Calculated properties

compound & space group & theory & result & lab value \\
\hline
CdMnOF$_{2}$ & Cmcm & r2SCAN+U & density 5.96 g/cm3; ΔE vs. competing phases 64 meV/atom & - \\
Tl2PtS2 & Cmc21 & r2SCAN+rVV10 & density 9.08 g/cm3; cohesive energy E$_{c}$ 3.82 eV per atom & - \\
Na4Li & R-3m & r²SCAN & density 0.96 g/cm3; cohesive energy E$_{c}$ 1.15 eV per atom; total DOS at the Fermi energy 0.47 per eV per atom & - \\
MnRuRhP & P4/nmm & r²SCAN & density 9.23 g/cm3; cohesive energy E$_{c}$ 4.98 eV per atom; total DOS at the Fermi energy 0.26 per eV per atom & - \\
TlVI$_{3}$ & P6$_{3}$/mmc & GGA-PBE & density 5.74 g/cm3; ΔE vs. competing phases 54 meV/atom; cohesive energy E$_{c}$ 2.78 eV per atom & - \\
Rb2KCdF5 & P4/mmm & r²SCAN & density 3.85 g/cm3; ΔE vs. competing phases 32 meV/atom; cohesive energy E$_{c}$ 3.64 eV per atom & - \\
ThOSe & P4/nmm & r²SCAN & density 9.42 g/cm3; ΔE vs. competing phases -117 meV/atom; cohesive energy E$_{c}$ 6.99 eV per atom & density 9.61 g/cm³ (PbFCl type, directly measured density) \\
ZrVSi & P4/nmm & r²SCAN & density 5.78 g/cm3; ΔE vs. competing phases -68 meV/atom; cohesive energy E$_{c}$ 5.82 eV per atom; total DOS at the Fermi energy 0.42 per eV per atom & - \\